Simulation summary

## BaNd2CuO5 (P4/mbm)
r²SCAN results
formation energy: -2.86 eV/atom

## Ba2Bi2O2Te3 (C2/m), at 300 K
r2SCAN+rVV10 results
median speed (heat carriers along the worst direction): 0.99 km/s
median lifetime (heat carriers along the worst direction): 16 ps

## TbN (Fm-3m), at 300 K
r²SCAN results
median free path (heat carriers): 21 nm
median speed (heat carriers): 2.8 km/s
median lifetime (heat carriers): 8.6 ps

## AlSiP (R3m)
r²SCAN results
band gap's slope at 300 K: -0.31 meV/K
band gap's zero point shift: -87 meV
band gap's shift at 300 K: -143 meV
band gap's change from 0 to 300 K: -56 meV
mean electronic permittivity: 9.00

## calcium hexaborate (P2_1/c), absolute temperature 300 K
r²SCAN results
lattice thermal conductivity within one 100 nm grain (a): 1.4 W/(m K)
lattice thermal conductivity within one 100 nm grain (b): 2.3 W/(m K)
lattice thermal conductivity within one 100 nm grain (c): 1.6 W/(m K)

## CsEr2Ag3Te5 (Cmcm), absolute temperature 300 K
r2SCAN+rVV10 results
median free path (heat carriers): 29 nm
median speed (heat carriers): 1.4 km/s
median lifetime (heat carriers): 15 ps

## Cu2MgSiS4 (Pmn2_1), hole carriers
r2SCAN + spin-orbit coupling results
Seebeck coefficient at 900 K (doping 1e+18 per cm³): 755 μV/K
Seebeck coefficient at 900 K (doping 1e+19 per cm³): 557 μV/K
Seebeck coefficient at 900 K (doping 1e+20 per cm³): 361 μV/K
Seebeck coefficient at 900 K (doping 1e+21 per cm³): 182 μV/K

## Ba4Ti3O10 (I4/mmm)
r²SCAN results
formation energy: -3.35 eV/atom

## MnFe2F6 (P4_2/mnm)
r2SCAN+U results
mean on site force constant (Mn): 164 N/m
mean on site force constant (Fe): 187 N/m
mean on site force constant (F): 100 N/m

## Ba2TeSe (R-3m)
r2SCAN + spin-orbit coupling results
undoped conductivity over relaxation time (900 K): 0.00012 ×10¹⁸ per Ω m s

## Y3AsO7 (Cmcm)
r²SCAN results
formation energy: -3.16 eV/atom

## Rb2NiF6 (Fm-3m), holes
r2SCAN+U + spin-orbit coupling results
remark: The holes are so heavy that they may hop rather than move in bands, which the calculation assumes
Seebeck coefficient at 300 K (doping 1e+18 per cm³): 876 μV/K
Seebeck coefficient at 300 K (doping 1e+19 per cm³): 677 μV/K
Seebeck coefficient at 300 K (doping 1e+20 per cm³): 479 μV/K
Seebeck coefficient at 300 K (doping 1e+21 per cm³): 281 μV/K

## AlSnSe2 (I4/mcm)
r2SCAN + spin-orbit coupling results
remark: The undoped crystal's own electrons and holes change the coefficient by 10 μV/K or more up to 10²¹ per cm³ at 300 K, up to 10²¹ at 600 K and up to 10²¹ at 900 K, and the second set's often at heavier doping and lower temperature too. Those values, of which some even have their sign reversed, hang on the overlap, and on giving electrons and holes the same relaxation time. r2SCAN can close a real gap. HSE06 gives these bands no gap
undoped carriers of each sign (300 K): 1.8e+21 per cm³
undoped carriers of each sign (600 K): 1.8e+21 per cm³
undoped carriers of each sign (900 K): 1.8e+21 per cm³

## TlCu(SeO4)(OH) (P21/m)
r2SCAN and HSE06 results
static dielectric constant: 16.0

## CoGaAlO4 (P4122)
r2SCAN+U results
remark: without LO-TO splitting
highest zone-center phonon frequency: 747 cm-1

## Pt3Ga7 (Im-3m)
r²SCAN results
highest phonon frequency: 253 cm-1
mean phonon frequency: 134 cm-1
Debye temperature of the mean phonon frequency: 258 K
widest phonon gap: 0 cm-1
zero point energy: 25.0 meV/atom
isochoric specific heat at 298 K: 0.223 J/(g K)